We ran r²SCAN on the (10-1) surface of Y4In2O [P21/m] (ending in O over Y) and found that its work function is 3.48 eV.
When the (101) surface of CaCoNiSi2 [I-4m2] (ending in half a plane of Ca over Ni) is calculated with r²SCAN, the work function is 2.76 eV.
When a Mo8P5(0 0 1) slab [Pm, #6] (Mo-terminated, with MoP beneath) is calculated with r²SCAN, the work function is 4.55 eV.
We ran r²SCAN on a LaMgPdGe2(1 0 3) slab [I-4m2, #119] (terminated by a half layer of Mg, with Pd beneath) and found that its work function is 3.42 eV.
We ran r²SCAN on the (100) surface of Ca2NiSn6 [Amm2] (ending in half a plane of Ca2Sn2 over NiSn4) and found that its work function is 2.99 eV.
We ran r²SCAN on a GdNiZn(0001) slab [P-62m, #189] (Ni2Zn3-terminated, with Gd3Ni beneath) and found that its work function is 4.03 eV.
When a Sr2RhO4(1 0 1) slab [I4/mmm, #139] (O-terminated, with Sr beneath) is calculated with r²SCAN, the work function is 4.27 eV.
We ran r²SCAN on an YTiGe(1 0 1) slab [I4/mmm, #139] (terminated by a half layer of Y, with Ti beneath) and found that its work function is 3.32 eV.
We ran r²SCAN on an YPt2B(10-10) slab [P6222, #180] (terminated by 2 Pt, with YB beneath) and found that its work function is 4.43 eV.
When a Li4Ba(10-10) slab [P63/mmc, #194] (terminated by 2 Ba, with 2 Ba beneath) is calculated with r²SCAN, the work function is 2.26 eV.
We ran r²SCAN on a HfCuGe(1 0 0) slab [Pnma, #62] (Cu-terminated, with Ge beneath) and found that its work function is 4.72 eV.
We ran r2SCAN+rVV10 on a Ba6IrO2(1 0 0) slab [C2/c, #15] (terminated by 2 Ba, with Ba beneath) and found that its work function is 2.44 eV.
When the (0001) surface of SmPdP [P63/mmc] (ending in half a plane of Sm over PdP) is calculated with r²SCAN, the work function is 2.52 eV.
We ran r²SCAN on an Au2PdIn(1 0 0) slab [P4/mmm, #123] (AuPd-terminated, with AuIn beneath) and found that its work function is 4.83 eV.
When a CaCu5Al7(0 1 1) slab [Imm2, #44] (CuAl-terminated, with 2 Al beneath) is calculated with r²SCAN, the work function is 4.29 eV.
We ran r²SCAN on a HfTi3N4(2 1 0) slab [Pm-3m, #221] (terminated by TiN (out of HfTiN2), with Ti2N2 beneath) and found that its work function is 2.86 eV.
We ran r²SCAN on a Ca3Ga3Ge3O14(10-10) slab [P321, #150] (O-terminated, with Ca beneath) and found that its work function is 6.75 eV.
When a Ba3Au2(0001) slab [R-3, #148] (terminated by a half layer of Ba, with 3 Ba beneath) is calculated with r²SCAN, the work function is 2.40 eV.
When a Zr5TiZn4(1 0 1) slab [P4/mmm, #123] (ZrZn-terminated, with ZrZn and ZrTi beneath) is calculated with r²SCAN, the work function is 3.90 eV.
We ran r²SCAN on a Fe8Al2Si(5 1 -1) slab [C2/m, #12] (Fe8Al2Si-terminated, with Fe8Al2Si beneath) and found that its work function is 4.71 eV.
When an IrCuAl2(0 0 1) slab [Cmme, #67] (Al-terminated, with Ir beneath) is calculated with r²SCAN, the work function is 4.91 eV.
We ran r²SCAN on the (100) surface of La2C2Cl [C2/c] (ending in half a plane of Cl over La) and found that its work function is 3.34 eV.
When a Ti2V2Ru(0 0 1) slab [I4/mmm, #139] (V-terminated, with V beneath) is calculated with r²SCAN, the work function is 3.79 eV.
When a La5Pb3(10-10) slab [P63/mcm, #193] (Pb-terminated, with La beneath) is calculated with r²SCAN, the work function is 3.78 eV.